In2SnPb in I-4m2, no. 119
functional: PET-OMAD-S (machine-learned potential)
remark: doubtful: it relaxed to a cell whose proportions differ from the given one's by over 8%
lowest optical-branch frequency at the BZ center (negative for an imaginary mode): 47.78 cm^-1

AgCd2InS4 in I-42m, -1.5% biaxial strain in the (001) plane
functional: DD-r²SCANH
theoretical lowest direct bandgap: 2.172 eV

Cs5Rb3Te4 in Pm, no. 6
functional: DFT-r2SCAN
mean atomic volume: 51 Å^3/atom

MoAu2Cu in P4/mmm, no. 123
functional: DFT-PBEsol
lowest optical-branch frequency at the BZ center (negative for an imaginary mode): 80.30 cm^-1

In2Ga3P2As3 in Imm2, no. 44, (001) plane strained biaxially by +2%
functional: DFT-PBEsol
theoretical lowest direct bandgap: 0.203 eV

PtSn2S3Se3 in P3m1
functional: r²SCAN+rVV10
average electron effective mass: 0.41 m0

CoPdO2 delafossite
functional: r²SCAN+rVV10
density of states within about 0.2 eV of the Fermi energy: 0.118 states/eV per atom

RhClIBr in C2, no. 5
functional: optB88-vdW
E_f: -0.8 eV/atom

ZrNb5C6 in P4/mmm
functional: DFT-r2SCAN
mean atomic volume: 12 Å^3/atom

B2 RuAl in Pm-3m, -1.5% biaxial strain in the (110) plane
functional: DFT-r2SCAN
remark: without LO-TO splitting
highest-frequency Γ mode without LO–TO splitting: 354 cm^-1

MgHfCu4 in F-43m, no. 216
functional: optPBE-vdW
mean atomic volume: 15 Å^3/atom

Ru3Rh2Pt in P3m1
functional: DFT (LDA)
density of states within about 0.2 eV of the Fermi energy: 1.076 states/eV per atom